DFT results

At the PBE level, the (1 1 0) face of CaV2O6 (No. 12) (6.9 Å slab) shows an avg. NN distance rNN of 1.761 angstrom, a slab thickness between the outermost nuclei of 5.844 angstrom and a minimum distance between any two atoms of 1.646 angstrom. At the PBE level, the (1 1 0) face of WCu (No. 123) (3.7 Å slab) shows an electron work function of 4.34 eV. At the PBEsol level, the (10-10) face of anti-NiAs-type RhB (8.7 Å slab) shows a calculated band gap Eg of 0.00 eV. According to MEAM (force field), Si5C3 (No. 156) has a volume per atom of 12.6 A^3/atom. According to PBEsol, the (1 0 0) face of V3RuCo2Si3 (No. 44) (3.9 Å slab) has a surface energy σ of 2.11 J m-2. According to PBE, the point defect Mn_Co in B20 CoSi (No. 198) (1-in-16 replacement) has a unit-cell parameter a of 4.438 angstrom, a mean dopant–neighbour distance over the 13 closest atoms of 2.545 angstrom and a per-atom volume change ΔV/V0 of 0.538 %. According to SevenNet-l3i5 (machine-learned potential), Ti2SnO6 (No. 21) (remark: doubtful: the cell and its end members may not have kept one structure) has a mixing energy relative to TiO2 and SnO2 in the P6222 structure of -27.10 meV atom⁻¹. According to HSEsol, the point defect Cu_Ga^{0} (site 1 of 2) in Cu4InGa3O8 (No. 12) (supercell size: 32 atoms) has a calculated maximum gap around the Fermi energy of 1.060 eV, a calculated energy gap between occupied and unoccupied states of 0.563 eV and a largest on-site spin moment of 0.966 Bohr magnetons. At the MACE-MPA-0 (machine-learned potential) level, the point defect v_Ru^{0} (next to 4 Nb and 8 Ru) in TaNbRu6 (No. 123) (32-atom supercell, referenced to the pure elements) shows a formation energy E_f of 2.29 eV. At the PBE level, the point defect v_Si^{0} in zincblende SiGe (No. 216) (supercell size: 54 atoms) (remark: doubtful) shows a net spin magnetisation per cell of 0.249 Bohr magnetons and a largest on-site spin moment of 0.018 Bohr magnetons. At the HSE06@PBE level, the (11-20) surface of Al2AsSb (R3m) (6.3 Å film) shows a calculated lowest direct band-gap energy E_dir of 0.713 eV. According to WC, the point defect Ni_Pt in Pt (No. 225) (6.25% Ni-doped) has a mean density of states in a window of roughly ±0.4 eV centred on EF of 1.588 states/eV per atom. According to PET-OMat-S (machine-learned potential), VS2 (No. 164) (remark: doubtful: it includes the strain energy of another functional's geometry) has a formation enthalpy of -0.85 eV/atom. According to LDA+SOC, the (0 1 0) face of Ta2W2Mo (No. 8) (6.7 Å slab) (remark: doubtful) has a mean density of states in a window of roughly ±0.2 eV centred on EF of 0.897 states/eV per atom. According to PET-OMAD-S (machine-learned potential), Al3PAs2 (I-4m2) has a wavenumber of the lowest-lying optical phonon at the Brillouin zone centre (negative if imaginary) of 83.19 cm^-1. At the PW91 level, the (0 1 0) face of IrPtSi2 (No. 11) (7.2 Å slab) (remark: doubtful: it includes the strain energy of another functional's geometry) shows a surface energy σ of 1.82 J m-2.